First-principles data

At the r²SCAN+rVV10 level, anatase-type TiO2 containing 1 titanium vacancy and 4 O-site F for every 16 formula units (relaxed to zero stress, lowest-energy configuration sampled, SG C2, axes as in ideal anatase, a ≤ b) (remark: not checked against measurements; includes local shifts around the defects) shows an average a-axis polar displacement of titanium atoms of 0.006 Å, a mean Ti polar displacement ⟨u_b⟩ of 0.006 Å, an average c-axis polar displacement of titanium atoms of 0.000 Å and a P_ion (formal charges) of 1.7 μC cm⁻². At the LDA level, a SrTiO3-based perovskite alloy with 1 La on the Sr sublattice and 1 N on the O sublattice per 8 formula units (lowest-energy config. found, stress = 0, SG C2, pseudocubic a ≤ b ≤ c) (remark: not checked against measurements; functionals disagree on whether it's polar; omits the quantum motion that keeps real SrTiO3 non-polar; includes local shifts around the defects) shows an average a-axis polar displacement of titanium atoms of 0.016 Å, a mean Ti polar displacement ⟨u_b⟩ of 0.016 Å and an average c-axis polar displacement of titanium atoms of 0.000 Å. At the LDA level, rutile TiO2 with 2 Y for Ti and 1 O vacancy in 8 formula units (lowest arrangement found, (110) film clamped to the lattice of SnO2, space group Imm2, the ideal rutile cell's axes a ≤ b) (remark: not checked against measurements; for one orientation of the dopants; undoped rutile TiO2 comes out much too soft; includes local shifts around the defects) shows an average a-axis polar displacement of titanium atoms of 0.073 Å, a mean Ti polar displacement ⟨u_b⟩ of 0.073 Å, an average c-axis polar displacement of titanium atoms of 0.000 Å and a P_ion (formal charges) of 10.2 μC cm⁻². According to r²SCAN+rVV10, a (111) SrTiO3/SrSnO3 perovskite SL (2 and 2 cation planes in turn, stress-free, space group Pc, pseudocubic axes a ≤ b ≤ c) (remark: not checked against measurements; omits the quantum motion that keeps real SrTiO3 non-polar) has an average a-axis polar displacement of titanium atoms of 0.010 Å, a mean Ti polar displacement ⟨u_b⟩ of 0.003 Å, an average c-axis polar displacement of titanium atoms of 0.003 Å and a P_ion (formal charges) of 0.2 μC cm⁻². According to PBEsol, perovskite BaTiO3 ((111) film clamped to the lattice of SrRuO3, space group R3m, pseudocubic axes a ≤ b ≤ c) (remark: not checked against measurements) has an average a-axis polar displacement of titanium atoms of 0.079 Å, a mean Ti polar displacement ⟨u_b⟩ of 0.079 Å and an average c-axis polar displacement of titanium atoms of 0.079 Å. According to PBEsol, Ba-substituted perovskite SrTiO3 (3 Ba on Sr sites per 4 formula units) (lowest arrangement found, (110) film clamped to the lattice of SrRuO3, space group Pmm2, pseudocubic axes a ≤ b) (remark: not checked against measurements; for one orientation of the dopants; omits the quantum motion that keeps real SrTiO3 non-polar; includes local shifts around the defects) has an average a-axis polar displacement of titanium atoms of 0.098 Å, a mean Ti polar displacement ⟨u_b⟩ of 0.098 Å and an average c-axis polar displacement of titanium atoms of 0.000 Å. According to LDA, a rutile TiO2 supercell (8 formula units) containing 1 oxygen vacancy and 2 Y substituting for Ti ((110) layer lattice-matched by strain to MoO2, lowest in energy of the arrangements tried, space group C2, parent rutile cell axes with a ≤ b) (remark: not checked against measurements; the rutile cell is partly reconstructed; an anion lies between two sites, so this means little; functionals give different space groups; for one orientation of the dopants; undoped rutile TiO2 comes out much too soft; includes local shifts around the defects) has an average a-axis polar displacement of titanium atoms of 0.093 Å, a mean Ti polar displacement ⟨u_b⟩ of 0.093 Å, an average c-axis polar displacement of titanium atoms of 0.000 Å and a P_ion (formal charges) of 10.1 μC cm⁻². According to LDA, Ba-substituted perovskite SrTiO3 (4 Ba on Sr sites per 8 formula units) (one quasi-random cell, (001) film clamped to the lattice of SrMoO3, space group Cc, pseudocubic axes a ≤ b) (remark: not checked against measurements; for one orientation of the dopants; omits the quantum motion that keeps real SrTiO3 non-polar; includes local shifts around the defects) has an average a-axis polar displacement of titanium atoms of 0.072 Å, a mean Ti polar displacement ⟨u_b⟩ of 0.072 Å and an average c-axis polar displacement of titanium atoms of 0.009 Å.